* CaPtZn3 (Cmcm): r2SCAN+SOC calculated electronic band gap 0.00 eV
* Bi6O12Ta (R-3, rhombohedral), He_i^0 defect, periodic cell with 38 atoms: DFT (r2SCAN) (remark: doubtful: the cells may differ in a second way, such as a distortion that only some of them made, so their differences needn't come from the stated change) DOS within ~0.4 eV of E_F 0.025 states/eV per atom